{"compound": "NaFeF4 (sodium tetrafluoroferrate(III))", "space_group": "P2_1/c", "method": "r²SCAN+U", "calculated Eg (direct) [eV]": 3.82}
{"compound": "Sn4TeS3", "space_group": "Pm", "method": "hybrid DFT (HSE06)", "calculated Eg (direct) [eV]": 1.12, "calculated Eg (with SOC) [eV]": 0.70, "calculated spin-orbit-corrected direct band-gap energy [eV]": 1.05}